Simulation summary

When a neutral Se-site vacancy (site 4 of 7) in HgCd6Se7 (R3m, no. 160) (42-atom cell, from the pure elements) is calculated with DFT-PBEsol, the defect formation energy is 2.66 eV.

When a neutral Ir-site vacancy (site 1 of 3) in Ir4Y2Ge3Si (P-4m2, no. 115) (30-atom cell, from the pure elements) is calculated with DFT-r2SCAN, the defect formation energy is 1.53 eV.

We ran DFT-HSE06 on a neutral Cu-site vacancy in GaCuRhTa (F-43m, no. 216) (32-atom cell, from the pure elements) (remark: doubtful: it includes the strain energy of another functional's geometry) and found that its defect formation energy is 0.25 eV.

We ran DFT-r2SCAN on neutral interstitial O in InAgMg2Ba (I4mm, no. 107) (45-atom cell, from the pure elements) and found that its defect formation energy is -3.65 eV.

When a neutral Mg-on-Zn antisite in Mg2ScZn (P4mm) (32-atom cell, from the pure elements) is calculated with DFT-PBEsol, the defect formation energy is 0.66 eV.

When a neutral C interstitial in La3ZnO (Imma) (30-atom cell, from the pure elements) is calculated with r2SCAN+rVV10 (remark: doubtful: the cell, or its vacuum, may be too small for this result), the defect formation energy is -0.08 eV.

We ran DFT-PBEsol on a neutral Sn-site vacancy (site 1 of 2) in SnSi6 (Cm, no. 8) (42-atom cell, Sn-rich) (remark: doubtful) and found that its defect formation energy is 1.72 eV.

When a neutral Ba-site vacancy (next to 6 S) in Ba3OS2 (P-3m1, no. 164) (24-atom cell, from the pure elements) is calculated with DFT-PBEsol, the defect formation energy is 7.28 eV.

We ran optB88-vdW on a neutral Au-on-In antisite (11-fold site) in In6Au4Ba (P-6m2, no. 187) (33-atom cell, from the pure elements) (remark: doubtful: it includes the strain energy of another functional's geometry) and found that its defect formation energy is -0.09 eV.

When a neutral Bi vacancy in Po2Bi2Se (R-3m) (35-atom cell, from the pure elements) is calculated with DFT (LDA) (remark: doubtful: it includes the strain energy of another functional's geometry), the defect formation energy is 2.23 eV.

We ran DFT-HSE06 on a neutral Sn-site vacancy (site 2 of 2) in BiSn5Y8 (I-4, no. 82) (28-atom cell, from the pure elements) (remark: doubtful: it includes the strain energy of another functional's geometry) and found that its defect formation energy is 3.49 eV.

When a neutral Nb vacancy in Ti2NbMn3 (P4/mmm) (24-atom cell, from the pure elements) is calculated with MACE-MPA-0 (machine-learned potential), the defect formation energy is 3.37 eV.

When a neutral Ru-site vacancy in Ru4VGe3 (I4/mmm, no. 139) (32-atom cell, from the pure elements) is calculated with GAM (remark: doubtful: it includes the strain energy of another functional's geometry), the defect formation energy is 2.79 eV.

When a neutral S-site vacancy (next to 2 Sn and 1 Zr) in Sn2ZrHfS8 (C2/m, no. 12) (24-atom cell, from the pure elements) is calculated with optPBE-vdW, the defect formation energy is 1.38 eV.

When a neutral Au-site vacancy (site 1 of 3) in Sn3AgAu4Sr2 (P-4m2, no. 115) (30-atom cell, from the pure elements) is calculated with DFT-HSE06 (remark: doubtful: it includes the strain energy of another functional's geometry), the defect formation energy is 0.86 eV.

When a neutral Zn-on-Hg antisite (site 2 of 2) in ZnHg2Cd5S8 (Cm, no. 8) (48-atom cell, from the pure elements) is calculated with DFT-HSE06 (remark: doubtful: it includes the strain energy of another functional's geometry), the defect formation energy is -1.39 eV.

We ran optPBE-vdW on neutral interstitial N in Zn8Ni4Y (C2/m, no. 12) (26-atom cell, from the pure elements) (remark: doubtful: it includes the strain energy of another functional's geometry) and found that its defect formation energy is 0.37 eV.

When a neutral C-site vacancy in rock-salt TaC (32-atom cell, C-rich) is calculated with DFT-PBEsol (remark: doubtful), the defect formation energy is 0.67 eV.

When a neutral Pd vacancy in YPtPdIn (P63mc) (32-atom cell, from the pure elements) is calculated with DFT-HSE06 (remark: doubtful: it includes the strain energy of another functional's geometry), the defect formation energy is 1.78 eV.

When a neutral Rh vacancy in Ca2RhZn3 (R-3m) (24-atom cell, from the pure elements) is calculated with LAK (remark: doubtful: it includes the strain energy of another functional's geometry), the defect formation energy is 2.15 eV.

We ran BLYP on a neutral Cl-site vacancy (site 1 of 2) in TlK2SbCl6 (R3, no. 146) (30-atom cell, from the pure elements) and found that its defect formation energy is 2.66 eV.

When a neutral Mg vacancy in Sr2Mg2SiGe (P4mm) (24-atom cell, from the pure elements) is calculated with MACE-MPA-0 (machine-learned potential), the defect formation energy is 1.56 eV.

When a neutral Br-on-Pb antisite (site 2 of 2) in Pb2NaKBr6 (R3, no. 146) (30-atom cell, from the pure elements) is calculated with PBEsol+D3(BJ) (remark: doubtful: it includes the strain energy of another functional's geometry), the defect formation energy is 3.24 eV.

When a neutral Al-on-Zr antisite in Zr2Co2Al (P4/mbm) (30-atom cell, from the pure elements) is calculated with r2SCAN+rVV10 (remark: doubtful: it includes the strain energy of another functional's geometry), the defect formation energy is 0.85 eV.